Formula, Space group, System, Method, Remark, Result
CdSbP, C2, "Bi at the Sb position, 1 in 8", DFT (LDA), doubtful: it includes the strain energy of another functional's geometry, substitution energy 0.19 eV
ZrTa4C5, I4/mmm, -, SCAN+rVV10, -, density of states within about 0.4 eV of the Fermi level 0.285 states/eV per atom